{"compound": "LuVPO", "space_group": "Pmma", "system": "-1% biaxial strain in the (100) plane", "method": "MACE-MPA-0+D3(BJ) (machine-learned potential)", "energy relative to the unstrained cell [meV/atom]": 2.963, "mean in-plane stress, positive in tension [GPa]": -2.904}
{"compound": "YTaO4 (yttrium tantalate)", "space_group": "P-4m2", "system": "at p = 10 GPa", "method": "DFT-r2SCAN", "change in volume [%]": -4.610}
{"compound": "RbIrPO6", "space_group": "P312", "method": "OFR2", "density of states within about 0.2 eV of the Fermi level [states/eV per atom]": 0.544, "spin polarisation near the Fermi level [%]": 28.55, "largest spin moment on one atom [μB]": 0.600}
{"compound": "Al4As4Ga3N3", "space_group": "Imm2", "system": "sheared by +6.75% between the [010] and [001] axes", "method": "DFT-r2SCAN", "mean distance to the nearest neighbour [Å]": 2.151, "shortest distance from Al to its first shell of neighbours [Å]": 2.006, "longest distance from Al to its first shell of neighbours [Å]": 2.415}